Simulation summary

Calculations on Ir4Co4W (Cm, #8) with DFT-PBEsol yield a calculated bandgap energy of 0.00 eV.